Task: estimate the r2SCAN+rVV10 result for the reaction MoCp2H2 → C10H11Mo* + H* (by C-H scission; MoCp2H2 = bis(cyclopentadienyl)dihydridomolybdenum) at a full inhibitor layer of aniline (bound by aniline → C6H6N* + ½ H2; 2.7 per nm²) on bare W(110) (1.48 nm² cell) (remark: an unconfirmed saddle; the inhibitors move aside, over an unknown barrier).
Answer: Bader charge of the reacting C atom at the transition state -0.31 e and Bader charge of the reacting H atom at the transition state -0.08 e

Task: estimate the r2SCAN+rVV10 result for the reaction Ru(tmm)(CO)3 → Ru(tmm)(CO)2* + CO* (Ru(tmm)(CO)3 = tricarbonyl(trimethylenemethane)ruthenium) at a full inhibitor layer of phenol (bound by phenol → C6H5O* + ½ H2; 2.5 per nm²), less one molecule per cell, on clean (0001) facet of Ru (surface cell area 1.57 nm²).
Answer: Bader charge of the reacting C atom at the transition state 0.47 e

Q: What does r2SCAN+rVV10 give for the reaction [C8H17O3P]H* + RuO4 → [C8H17O3P]ORuO2(OH)* at a full inhibitor layer of octylphosphonic acid (bound by OctPO3H2 → PC8H18O3* + ½ H2; 5.4 per nm²) on bare Cu(111) (1.48 nm² cell)?
A: The Bader charge of the reacting C atom at the transition state is -0.07 e and the Bader charge of the reacting H atom at the transition state is 0.40 e.